DFT results

* Ga vacancy near the interface of Al2O3 on GaN(0001), 0.8 Å inside GaN from its Ga-polar (0001) interface with Al₂O₃ (interface 1), bonded to 3 N and 1 O: HISS (remark: one site in one model; a metastable level in HSE06; the defect moves or rebonds away from this site; includes a wider rearrangement of the stack; not converged with the cell's size; a broken-symmetry spin state; the same calculation in HSE06 missed its lab check) ε(+1/0) − E_VBM, GaN 2.08 eV
* interstitial H near the SiO₂/GaN interfaces on both polar faces, in GaN, 4.8 Å from interface 2 on its N face (0001̄) facing SiO₂, relaxed with 1 N bond(s) at charge +1 and 3 Ga bond(s) at charge -1: HISS (remark: one site in one model; one charge is only metastable; the same calculation in HSE06 missed its lab check) ε(+1/0) − E_VBM, GaN 4.29 eV
* N vacancy with added H near the interface of pseudomorphic Al0.25Ga0.75N on GaN(0001), depth 1.6 Å in the GaN, Ga-polar (0001) face against Al₀.₂₅Ga₀.₇₅N, interface 1: r²SCAN (remark: one site in one model; a metastable level in HSE06; its depth differs with its charge; the same calculation in HSE06 missed its lab check) ε(+1/0) − E_VBM, GaN 1.48 eV
* N-Si2 dangling bond near the polar GaN/Si₃N₄ interfaces, a-Si₃N₄/GaN(0001̄) N-face, interface 2, 3.4 Å into the a-Si₃N₄: TASK (remark: one site in one model; the same calculation in HSE06 missed its lab check) ε(0/-1) − E_VBM, GaN 1.36 eV